DFT results

formula  symmetry  theory  result
tetragonal MgCuGe  I4/mmm, tetragonal  DFT-r2SCAN  quadrupole coupling size (Cu) 6.00 MHz; highest NQR line (Cu) 3.01 MHz; field gradient Vzz (Ge) 2.39 ×10²¹ V/m²; field gradient's asymmetry (Ge) 0.00; quadrupole coupling size (Ge) 11.3 MHz; highest NQR line (Ge) 1.88 MHz
monoclinic CsRbCoI4  P21/m, monoclinic  r2SCAN+U+rVV10  quadrupole coupling size (Rb) 6.52 MHz; highest NQR line (Rb) 3.74 MHz; field gradient Vzz (Co) -0.61 ×10²¹ V/m²; field gradient's asymmetry (Co) 0.26; quadrupole coupling size (Co) 6.22 MHz; highest NQR line (Co) 1.32 MHz